r2SCAN predicts that CuAgIn$_2$S$_2$Se$_2$ (space group P1) has a V/N of 24.5 Å^3/atom.